Cs1 Mo2 Rb1 Sb3 Se3 Tc3 W1 (P21/m)
functional: r2SCAN+rVV10
volume: 26.2 Å³/atom

Ag1 Cu1 Sn1 Te3 (P21/m)
functional: r2SCAN+rVV10
energy of formation: -0.08 eV/atom

Te10 V7 (C2/m)
functional: r2SCAN+rVV10
volume: 24.3 Å³/atom

Se2 Si1(110) slab (Ibam)
functional: r²SCAN
surface energy: 0.03 J/m2

Al16 Li16 S2 Se37 Zn8(011) slab (P1)
functional: r2SCAN+rVV10
remark: may be polar
surface energy: 0.70 J/m2

Dy3 O6 Sb1(111) slab (I213)
functional: r²SCAN
surface energy: 0.82 J/m2

Cs1 Ir4 Si4 Th1 (P4/mmm)
functional: r²SCAN
bulk modulus: 79 GPa

Cr1 Mo2 Nb1 O10 (Pmc21)
functional: r2SCAN+U
net moment: 0.00 μB/atom

La5 N1 Se4 (P-1)
functional: r²SCAN
density: 6.45 g/cm³
energy above competing phases: 36 meV/atom
cohesive energy: 5.53 eV/atom
states at Fermi level: 0.51 per eV per atom

Hf3Sn2C2 (R-3m)
functional: r²SCAN
volume: 17.1 Å³/atom

Ag1 C1 Ti2 (P-3m1)
functional: r2SCAN, harmonic
lowest optical phonon at Γ (negative if imaginary) by r2SCAN: 57 cm⁻¹
highest phonon at Γ without the LO shift by r2SCAN: 638 cm⁻¹
lowest phonon among the waves that double the cell (negative if imaginary) by r2SCAN: 31 cm⁻¹
most imaginary phonon (negative, or 0 if there is none) by r2SCAN: 0 cm⁻¹
top of the phonon spectrum by r2SCAN: 672 cm⁻¹
mean phonon frequency by r2SCAN: 302 cm⁻¹

Co4 Li2 Na1 Sc5 (P4/mmm)
functional: r²SCAN
energy of formation: -0.18 eV/atom

Cu1 Nb1 O3 (R3c), ion: O, by: vacancy, directions: 3
functional: a learned potential (on structures that it relaxed and DFT didn't)
migration barrier for O by vacancies in all three directions, by a learned potential: 0.63 eV

Al7 Cu1 Ge1 P8 S8 Zn7 (Cm)
functional: HSE06
calculated band gap with spin-orbit coupling: 1.71 eV
density: 3.33 g/cm³
energy above competing phases: 15 meV/atom

Ge1 La3 Te2 (Fddd)
functional: r2SCAN+rVV10
calculated band gap: 0.00 eV

Hg1 O7 Zn6 (P21)
functional: a fit to the RPA's screening (on r2SCAN's bands)
inverse range of the screening: 1.36 Å⁻¹

ordered Hg0.125Cd0.875Te (F-43m)
functional: a search for surface states (r2SCAN+rVV10)
calculated semilocal surface band gap: 0.86 eV

Ca5 Ge1 Pd2 (I4/mcm)
functional: r²SCAN
remark: the magnetic order is undecided
net moment: 0.07 μB/atom

Al16 O40 Pd1 Ti7 (Pmm2)
functional: HSE06
net moment: 0.00 μB/atom

CaLu2O4 (Cmcm)
functional: r2SCAN+U, scaled to measurement
energy of Mn²⁺'s emission from r2SCAN+U: 1.70 eV

In1 Nd2 Ni2(010) slab (Cmmm), spin-paired calculation
functional: r²SCAN
surface energy: 1.10 J/m2

Ca1 Cl10 O2 U2(001) slab (P-1)
functional: HSE06, with the vacuum from r2SCAN+rVV10
electron affinity by HSE06 at the most stable face: 5.71 eV

Ca1 Mn1 Nb1 O6 Y1 (Pc)
functional: HSE06
calculated least direct gap: 3.35 eV
calculated band gap with spin-orbit coupling: 3.35 eV

Cr4 Fe2 O15(20-1) slab (C2)
functional: r2SCAN+U+rVV10
ionization energy: 7.72 eV